DFT (r2SCAN) run on MgZnO2 (Pmc2₁) with 3.12% F substitution for O (1.3×10²¹ cm⁻³), ordered alloy, periodic array of neutral dopants, site beside 2 Mg and 2 Zn, at the undoped r2SCAN lattice, site symmetry m (remark: not checked against measurements; another form is close in energy, and other methods may prefer it) finished: mean nearest-neighbor distance of F = 2.151 Å, shortest nearest-neighbor distance of F = 2.004 Å, longest nearest-neighbor distance of F = 2.293 Å, displacement of F from the lattice site = 0.12 Å, mean nearest-neighbor distance of the replaced atom in the undoped host = 1.977 Å, mean linear lattice strain if the cell were freed = 0.346 %